{"formula": "Zr6C5N", "sg": "#164", "xc": "LAK", "remark": "doubtful: it includes the strain energy of another functional's geometry", "formation enthalpy [eV per atom]": -1.14}
{"formula": "LiBS2", "sg": "#156", "xc": "GGA-PBEsol", "remark": "doubtful: it includes the strain energy of another functional's geometry", "formation enthalpy [eV per atom]": -0.57}
{"formula": "HfTiNbN3", "sg": "#44", "xc": "PET-OMat-S (machine-learned potential)", "formation enthalpy [eV per atom]": -1.52}
{"formula": "WSSe", "sg": "#160", "xc": "GGA-PBE", "remark": "doubtful: it includes the strain energy of another functional's geometry", "formation enthalpy [eV per atom]": -0.70}
{"formula": "Sc3GaN4", "sg": "#166", "xc": "GGA-PBEsol", "formation enthalpy [eV per atom]": -1.57}
{"formula": "InCu2Sb", "sg": "#187", "xc": "GGA-PBE", "formation enthalpy [eV per atom]": -0.02}
{"formula": "Nd3Co13B2", "sg": "#191", "xc": "GGA-PBE", "formation enthalpy [eV per atom]": -0.15}
{"formula": "Hf3Nb2N5", "sg": "#166", "xc": "rev-vdW-DF2", "remark": "doubtful: it includes the strain energy of another functional's geometry", "formation enthalpy [eV per atom]": -1.74}
{"formula": "GeSb2Te4", "sg": "R3m", "xc": "MACE-MPA-0 (machine-learned potential)", "remark": "doubtful: it includes the strain energy of another functional's geometry", "formation enthalpy [eV per atom]": -0.14, "lab value": "GeSb2Te4 (phase not stated): formation enthalpy = -92 kJ/mol"}
{"formula": "BaSr2Ti3O9", "sg": "#123", "xc": "r²SCAN", "formation enthalpy [eV per atom]": -3.48}
{"formula": "In5P2Sb3", "sg": "#160", "xc": "GGA-PBEsol", "formation enthalpy [eV per atom]": -0.07}
{"formula": "Co2Pd", "sg": "#187", "xc": "AM05", "remark": "doubtful: it includes the strain energy of another functional's geometry", "formation enthalpy [eV per atom]": 0.11}
{"formula": "WReTe4", "sg": "P-6m2", "xc": "optB88-vdW", "formation enthalpy [eV per atom]": 0.11}
{"formula": "GeBi2Se2Te2", "sg": "#119", "xc": "GGA-PBEsol", "formation enthalpy [eV per atom]": -0.12}
{"formula": "Si7C3Ge4", "sg": "R3m", "xc": "PET-OMat-S (machine-learned potential)", "formation enthalpy [eV per atom]": 0.32}
{"formula": "CsMgBi", "sg": "#129", "xc": "revTPSS", "formation enthalpy [eV per atom]": -0.50}
{"formula": "PbCdSSe", "sg": "P3m1", "xc": "GGA-PBEsol", "formation enthalpy [eV per atom]": -0.48}
{"formula": "rock-salt VC", "sg": "Fm-3m", "xc": "r²SCAN", "formation enthalpy [eV per atom]": -0.59, "lab value": "formation enthalpy = -105.1 kJ/mol, or -0.5446 eV/atom (B1, 298 K)"}
{"formula": "IrPt3GeSi3", "sg": "#6", "xc": "PW91", "remark": "doubtful: it includes the strain energy of another functional's geometry", "formation enthalpy [eV per atom]": -0.61}
{"formula": "PtPdGeSi", "sg": "#31", "xc": "rev-vdW-DF2", "remark": "doubtful: it includes the strain energy of another functional's geometry", "formation enthalpy [eV per atom]": -0.53}
{"formula": "Cd5HgS3Se3", "sg": "#8", "xc": "MACE-MPA-0 (machine-learned potential)", "formation enthalpy [eV per atom]": -0.56}
{"formula": "KLiNb2O6", "sg": "#146", "xc": "GGA-PBE", "formation enthalpy [eV per atom]": -2.57}
{"formula": "PdZnPb2O6", "sg": "#146", "xc": "PW91", "remark": "doubtful: it includes the strain energy of another functional's geometry", "formation enthalpy [eV per atom]": -0.85}
{"formula": "Cr5B2Si", "sg": "#140", "xc": "vdW-DF", "remark": "doubtful: it includes the strain energy of another functional's geometry", "formation enthalpy [eV per atom]": -0.25}
{"formula": "HfZrCN", "sg": "#156", "xc": "GGA-PBE", "formation enthalpy [eV per atom]": -1.23}
{"formula": "GeSnF4", "sg": "P4/nmm", "xc": "rev-vdW-DF2", "formation enthalpy [eV per atom]": -2.16}
{"formula": "cubic antiperovskite MgCNi3", "xc": "revPBE", "formation enthalpy [eV per atom]": -0.15}
{"formula": "ZrTi2Nb2N5", "sg": "#44", "xc": "DFT-LDA", "remark": "doubtful: it includes the strain energy of another functional's geometry", "formation enthalpy [eV per atom]": -1.84}
{"formula": "Pb3Nb2SnO9", "sg": "#6", "xc": "r²SCAN", "formation enthalpy [eV per atom]": -2.09}
{"formula": "Nb3HfO8", "sg": "#44", "xc": "r2SCAN+rVV10", "formation enthalpy [eV per atom]": -3.04}
{"formula": "TiVO4", "sg": "#119", "xc": "GGA-PBE", "formation enthalpy [eV per atom]": -2.68}
{"formula": "Zn4Te3O", "sg": "#8", "xc": "GGA-PBEsol", "formation enthalpy [eV per atom]": -0.48}